Simulation summary

Formula & Space group & Theory & Net magnetic moment [μB/atom] \\
\hline
ZnAl2GeN4 & Pmn2_1, No. 31 & r2SCAN+rVV10 & 0.0 \\
Zn3(PO4)2 & C2/c, No. 15 & r2SCAN+rVV10 & 0.0 \\
ordered ZnSe0.75S0.25 & I-42m, No. 121 & r2SCAN+rVV10 & 0.0 \\
TiSn2O4 & P42/mbc & GGA-PBEsol & 0.0 \\
ordered Ge0.25Si0.75O2 & Immm, No. 71 & r²SCAN & 0.0 \\
Sn4SbSe7 & Cm & r2SCAN+rVV10 & 0.0 \\
La3PbC & Pm-3m & r2SCAN+rVV10 & 0.0 \\
YCu2Sb2 (yttrium copper antimonide) & Cmcm, No. 63 & r2SCAN+rVV10 & 0.0 \\
Ta2S (tantalum sulfide) & C2/m, No. 12 & r²SCAN & 0.0 \\
Na4PbO4 (sodium lead oxide) & P-1, No. 2 & r²SCAN & 0.0 \\
SrZn2O3 (strontium zinc oxide) & Cmc2_1, No. 36 & r2SCAN0 & 0.0 \\
intermetallic Au2Ga3 & P6_3/mmc, No. 194 & r²SCAN & 0.0 \\
Cu2ZnSiSe3S & Cm, No. 8 & r2SCAN+rVV10 & 0.0 \\
MgCdSn2P4 (magnesium cadmium tin phosphide) & I-4, No. 82 & r2SCAN+rVV10 & 0.0 \\
Mg2(BO3)F & Pnma & GGA-PBEsol & 0.0 \\
Mg2HgZn2Se5 & I-4m2 & r²SCAN & 0.0 \\